Compound	Space group	Case	Method	B LVM energy (lowest of 3 modes, fixed host) [meV]	Second-lowest of the three local vibrational mode energies of B (host atoms fixed) [meV]	Highest vibrational mode energy ħω of B (host atoms fixed) [meV]
AuAl2	Fm-3m	B(i), other low-energy B position, 1 Au + 4 Al coordination, distance to nearest ideal Au site 1.40 Å	DFT-r2SCAN	66	66	67